DFT results

- B1 scandium(III) nitride, -3% (001) biaxial strain, out-of-plane dimension fixed: PET-OMat-S (machine-learned potential) ΔE vs. the undeformed cell 34.55 meV/atom, half-trace of the in-plane stress tensor (compression negative) -17.40 GPa
- aluminum monophosphide (AlP) in Pa-3, no. 205: PBEsol isotropic shear modulus μ (Hill approximation) 49.66 GPa, Young's modulus (Voigt–Reuss–Hill average) 124.8 GPa, elastic stiffness constant C11 148.4 GPa, elastic stiffness constant C12 54.14 GPa, elastic stiffness constant C44 51.40 GPa